DFT results

| formula | case | functional | remark | result |
|---|---|---|---|---|
| amorphous In-Zn-O with In:Zn = 1:5 | Zn atom (with a share of the trapped electrons; neighbours O at 1.91 and 2.03 Å; nearest metal Zn at 2.34 Å; 2.6 Å from the defect) at interstitial H (charge -1; as a hydroxyl; nearest metals Zn at 2.3 Å, Zn at 2.3 Å, Zn at 2.6 Å, In at 2.6 Å and In at 2.6 Å) | LAK on r²SCAN geometries | such values missed their lab check; a learned potential made the glass; metals trap two of the electrons, and in HSE06 such forms are almost never as stable as charge +1 | quadrupole coupling C_Q of ⁶⁷Zn 45.6 MHz; field-gradient asymmetry η 0.42 |
| amorphous Ga-Zn-O with Ga:Zn = 1:5 | Zn atom (neighbours O at 1.92 and 2.05 Å; H at 1.77 Å; nearest metal Zn at 2.35 Å; 1.53 Å from the defect) at an O vacancy with one H 2.6 Å away (charge -1; as H on metal; the missing O was bonded to 1 Ga and 2 Zn; the metals nearest to the vacant site are Zn at 1.4 Å, Zn at 1.5 Å, Zn at 1.8 Å, Ga at 2.5 Å and Zn at 2.9 Å) | DFT-r2SCAN | such values missed their lab check; a learned potential made the glass; it may ionize in a larger cell; metals trap two of the electrons, and in HSE06 such forms are almost never as stable as charge +1; the sign means little, as η is near 1 | quadrupole coupling C_Q of ⁶⁷Zn -19.5 MHz; field-gradient asymmetry η 0.92 |
| amorphous Ga-Zn-O with Ga:Zn = 1:2 | Zn atom (bonded to 4 O; 3.80 Å from the defect) at an O vacancy holding one H (charge -1; as H on metal; the missing O was bonded to 4 Zn; nearest metals Zn at 1.7 Å, Zn at 2.0 Å, Zn at 2.3 Å, Zn at 2.7 Å and Zn at 3.3 Å) | HSE06 on r²SCAN geometries | such values missed their lab check; a learned potential made the glass; it may ionize in a larger cell; metals trap two of the electrons, and in HSE06 such forms are almost never as stable as charge +1; includes a lasting rearrangement of the glass | quadrupole coupling C_Q of ⁶⁷Zn 32.1 MHz |
| amorphous Ga-Zn-O with Ga:Zn = 1:1 | Zn atom (bonded to 4 O at 1.92 to 2.22 Å) (the higher in coupling of 2 such), undefected host, quenched structure no. 5 | r²SCAN with semicore states | such values missed their lab check; a learned potential made the glass | quadrupole coupling C_Q of ⁶⁷Zn 30.3 MHz |
| amorphous In-Zn-O with In:Zn = 1:2 | Zn atom (bonded to 4 O; 3.34 Å from the defect) at an O vacancy holding two H (charge 0; as two H on metals; the missing O was bonded to 2 In and 2 Zn; nearest metals Zn at 1.9 Å, In at 2.4 Å, Zn at 2.6 Å, In at 2.8 Å and Zn at 3.0 Å) | HSE06 on r²SCAN geometries | such values missed their lab check; a learned potential made the glass | quadrupole coupling C_Q of ⁶⁷Zn -16.8 MHz |
| amorphous In-Ga-Zn oxide (In:Ga:Zn = 1:3:6) | Zn atom (bonded to 4 O; 3.09 Å from the defect) at an O vacancy (charge +2; the missing O was bonded to 2 Ga and 1 Zn; nearest metals Ga at 2.0 Å, Zn at 2.5 Å, Zn at 3.1 Å, Ga at 3.2 Å and Zn at 3.4 Å) | LAK on r²SCAN geometries | such values missed their lab check; a learned potential made the glass; includes a lasting rearrangement of the glass | quadrupole coupling C_Q of ⁶⁷Zn -15.6 MHz |